| compound | symmetry | functional | result |
|---|---|---|---|
| monoclinic V₆Cr₂Al | C2/m | r²SCAN | ρλ along the worst axis 29.0 ×10⁻¹⁶ Ω m² |
| orthorhombic Y₂RhIrZn | Imm2 | r²SCAN | ρλ along the worst axis 21.8 ×10⁻¹⁶ Ω m² |
| tetragonal Mg₄Ag₃In | P4/mmm | r²SCAN | ρλ along the worst axis 12.7 ×10⁻¹⁶ Ω m² |
| tetragonal Ni₂PtGe | I4/mcm | r²SCAN | ρλ along the worst axis 32.2 ×10⁻¹⁶ Ω m² |
| monoclinic Y₃AgZn₃ | C2/m | r²SCAN | ρλ along the worst axis 39.8 ×10⁻¹⁶ Ω m²; current spin polarisation P 9 % |
| monoclinic K₂NpZr₂S₆ | C2/m | r²SCAN+rVV10 | ρλ along the worst axis 310 ×10⁻¹⁶ Ω m² |
| orthorhombic Ag₄Zn₅Sn | Immm | r²SCAN | ρλ along the worst axis 11.4 ×10⁻¹⁶ Ω m² |
| monoclinic Sc₈AgGa₂ | C2/m | r²SCAN | ρλ along the worst axis 64.7 ×10⁻¹⁶ Ω m² |
| orthorhombic Cu₂IrS₄ | Imma | r²SCAN | ρλ along the worst axis 36.4 ×10⁻¹⁶ Ω m² |
| tetragonal TaV₂Al | P4/mmm | r²SCAN | ρλ along the worst axis 36.9 ×10⁻¹⁶ Ω m² |
| tetragonal TiNbMn₂ | P4/mmm | r²SCAN | ρλ along the worst axis 9.84 ×10⁻¹⁶ Ω m²; current spin polarisation P -22 % |
| CaYIr6B4 | Pmmm | r²SCAN | ρλ along the worst axis 25.5 ×10⁻¹⁶ Ω m²; current spin polarisation P 9 % |